Calculated properties

HSE06 gives an O vacancy decorated with SH near the interface of amorphous HfO2 on amorphous In2O3 (0.6 Å into the amorphous In2O3 from interface 1) (remark: one site in one model; one charge is only metastable; the glass itself may hold the carrier; the passivant doesn't stay bonded at the defect; includes a wider rearrangement of the stack; its depth differs with its charge; this method missed its lab check) an E_t − E_v (+5/+4), a-In2O3 of 2.28 eV.